Simulation summary

Mn2Au (space group I4/mmm)
functional: r²SCAN
bulk modulus: 112 GPa

BaPbSn (space group P2/m)
functional: r2SCAN+rVV10
energy of formation: -0.68 eV per atom